the reaction Mo((CH3)3CN)(N(CH3)2)* → Mo((CH3)3CN)* + N(CH3)2* on Mo(110) was studied in r2SCAN+rVV10//rev-vdW-DF2 (remark: the same calculation in rev-vdW-DF2 missed its lab check), where its activation energy (E_a) relative to the adsorbed reactant state equals 0.73 eV.
A N interstitial defect (N(i)) in α-aluminium fluoride was studied in r2SCAN with HSE06 band edges (remark: a lower state may be missing; the guest may have taken a host atom's site; a further charge may be stable; the carriers may be the host's own; a charge may not be stable), where its most positive thermodynamically stable charge state equals 3 e.
An O atom (bonded to 2 In and 1 Ga at 1.87 to 2.12 Å) in low-density a-InGaZnO4 model with ρ = 4.75 g·cm⁻³ (defect-free, melt-quenched sample 5) was studied in r2SCAN with semicore states (remark: such values missed their lab check; a learned potential made the glass), where its ¹⁷O C_Q equals 5.18 MHz.
Within r2SCAN + Boltzmann transport with a constant mean free path, Ca1 O4 Pd3 (space group Pm-3n) (r2SCAN-optimized geometry) (remark: this method missed its lab check; it has a gap, or nearly one, in some functional, so may be no metal; the bands' parts of the mean Hall coefficient nearly cancel, so unequal scattering could change even its sign) is found to have an apparent carrier concentration from the magnitude of the mean Hall coefficient at 295 K of 8.80 ×10²² cm⁻³ and a 295 K Hall mobility per nm of MFP of 0.0649 cm²/Vs.